First-principles data

[PBEsol] cubic perovskite TlNiF3, -1% (110) biaxial strain: E(ε) − E(0) = 1.223 meV atom⁻¹, mean biaxial stress (tension positive) = -1.501 GPa
[HSE06+D3] monoclinic H3PO4 (No. 8), 1 GPa: calculated E_gap = 7.88 eV
[AM05] Pt3AlNi4 (Pmm2): net magnetic moment μ = 0.32 Bohr magnetons per atom
[PBEsol] W2S2TeSe (Imm2): heat of formation = -0.50 eV/atom
[r2SCAN] tetragonal Sr2Ir2GeSi (No. 99): volume per atom = 25.0 Å3/atom
[HSE06] trigonal ZrTaNb (No. 156): density of electronic states g(E) within roughly 0.2 eV on either side of the Fermi level = 0.979 states/eV per atom, average band velocity magnitude at EF = 3.954 10⁵ m/s
[PET-OMat-S (machine-learned potential)] orthorhombic LiYbTe2 (No. 74): isotropic aggregate VS = 1.927 km/s, Debye temperature from elastic constants = 210.0 K
[PET-OMat-S (machine-learned potential)] rhombohedral Pb2CdSnTe4 (No. 160): lowest optical phonon frequency at Γ (imaginary shown as negative) = 26.25 cm⁻¹
[r2SCAN] tetragonal La5Ag4Cd (No. 123), (001)-plane biaxial strain: +2%, cell clamped out of plane: mean nearest-neighbor separation = 3.353 Å, minimum distance from Ag to its nearest neighbors = 3.340 Å, maximum first-shell bond length around silver = 3.368 Å
[PBEsol] orthorhombic InGa4AlP6 (No. 25), uniaxially strained by +2% along [001]: effective mass of electrons = 0.42 mₑ
[MS0] triclinic FeS6F2 (No. 2), ferromagnetic (001) sheets with alternating magnetization (remark: doubtful: it includes the strain energy of another functional's geometry): relative energy vs. the run started from ferromagnetic order = -1.06 meV per Fe atom
[PBEsol] monoclinic YCoNi3Sn6 (No. 8): volume per atom = 18.8 Å3/atom
[PBEsol] NpSn3 (P4/mmm), +1.5% biaxial strain in the (100) plane, other dimensions held: mean nearest-neighbor separation = 3.248 Å, minimum distance from Np to its nearest neighbors = 3.248 Å, maximum first-shell bond length around neptunium = 3.273 Å
[WC] tetragonal Hf3Mn2Pd (No. 123), +2% (110) biaxial strain: density of electronic states g(E) within roughly 0.2 eV on either side of the Fermi level = 0.602 states/eV per atom
[LDA] monoclinic HfZrSe2Te2 (No. 12): density of electronic states g(E) within roughly 0.2 eV on either side of the Fermi level = 0.188 states/eV per atom
[HSE06] V5C3P2 (R-3m): volume per atom = 10.3 Å3/atom
[r2SCAN] MnZnCu2Te4 (P-42m) (remark: not the ground state): heat of formation = -0.29 eV/atom
[PET-MAD-S 1.6 (machine-learned potential)] Pb2Sn4ZnCdTe8 (Fmmm) (remark: without LO-TO splitting): highest Γ-point phonon frequency = 118 cm⁻¹
[r2SCAN] triclinic In4Hf2SnO12 (No. 1): calculated E_gap = 2.77 eV
[BEEF-vdW] trigonal La3Y2LuO9 (No. 156) (remark: doubtful): hole effective mass mh* harmonically averaged over directions = 4.916 mₑ
[TM] tetragonal Pb4HgSeTe4 (No. 107): density of electronic states g(E) within roughly 0.2 eV on either side of the Fermi level = 0.348 states/eV per atom
[PET-OMat-S (machine-learned potential)] tetragonal AlCrNi2C (No. 123): modulus of rigidity (Hill average) = 102.0 GPa, Hill-averaged Young's modulus = 260.6 GPa, C11 = 357.8 GPa, C12 = 103.5 GPa, C13 = 93.41 GPa, C33 = 475.8 GPa
[PET-OMat-S (machine-learned potential)] orthorhombic Ag3TeSe4 (No. 65), uniaxially strained by +0.5% along [001] (remark: doubtful: the cells may differ in a second way, such as a distortion that only some of them made, so their differences needn't come from the stated change): volume per atom = 23.0 Å3/atom
[SevenNet-l3i5 (machine-learned potential)] TlSrF3 (Pm-3m): heat of formation = -3.00 eV/atom
[TM] trigonal CsAlAsH (No. 156), +0.8% (0001) biaxial strain: hole effective mass mh* harmonically averaged over directions = 1.131 mₑ, E(ε) − E(0) = 0.793 meV atom⁻¹, mean biaxial stress (tension positive) = 0.685 GPa
[SevenNet-0 (machine-learned potential)] trigonal LaLuO3 (No. 156): heat of formation = -3.51 eV/atom
[HSE06] orthorhombic In3As2Sb (No. 71), (001)-plane biaxial strain: +3%, cell clamped out of plane: density of electronic states g(E) within roughly 0.2 eV on either side of the Fermi level = 0.518 states/eV per atom, E(ε) − E(0) = 18.04 meV atom⁻¹, mean biaxial stress (tension positive) = 3.557 GPa
[LDA] hexagonal LuBr3 (No. 176): calculated Eg (direct) = 3.101 eV
[HLE17] monoclinic C12H30I4N2 (No. 12), 1.5 GPa (remark: doubtful): hole effective mass mh* harmonically averaged over directions = 5.237 mₑ
[vdW-DF-cx] α-Ti3C2Si, shear strain of +2.25% between the [11-20] and [0001] directions: density of electronic states g(E) within roughly 0.4 eV on either side of the Fermi level = 0.312 states/eV per atom
[HSE06] orthorhombic GaAlPAs (No. 25), -2% (001) biaxial strain: calculated E_gap = 1.70 eV
[r2SCAN+rVV10] monoclinic Sn2SeTe (No. 8): volume per atom = 30.0 Å3/atom